Computed values

We ran HSE06 at r2SCAN's lattice on C on Si's site next to interstitial N in diamond cubic Si (space group Fd-3m) (charge 0, C1 symmetry) and found that its average N–Si bond length (3 bonds of the defect N, 64-site supercell, single k-point) is 1.766 Å and its average C–Si bond length (2 bonds of the defect C, 64-site supercell, single k-point) is 1.949 Å.